DFT results

- gold adatom on ruthenium (0001): transition-state theory on r2SCAN+rVV10 (remark: this method missed its lab check on barriers; the program warned about an electronic state; only a scale, as the barrier is under 3 kT) rate per path of hopping in the easiest direction (250 °C) 8.8e+10 s⁻¹, rate per path of hopping in the easiest direction (400 °C) 1.5e+11 s⁻¹